First-principles data

revTPSS predicts that a two-dimensional crystal of triclinic SiAsS in P-1, no. 2 (layer number N = 1) has an electron affinity (EA) of 3.8 eV.

optB88-vdW gives the (100) surface plane of tetragonal Ga3RhCa in I4mm, no. 107 (film thickness 10.5 Å) an electronic DOS in a window of about ±0.2 eV centered on the Fermi energy of 0.521 states/eV per atom.

rVV10 predicts that Zr3NbS8 in R-3m has an electronic DOS in a window of about ±0.4 eV centered on the Fermi energy of 0.352 states/eV per atom, a G_Hill of 19.31 GPa, a Young's modulus (Voigt–Reuss–Hill average) of 49.93 GPa, an elastic stiffness c11 of 130.5 GPa, an elastic stiffness c12 of 28.02 GPa and an elastic stiffness c13 of 13.99 GPa.

HSE06 predicts that monoclinic In3Ag2 in C2/m, no. 12 (remark: doubtful: it includes the strain energy of another functional's geometry) has a heat of formation of 0.0 eV atom⁻¹.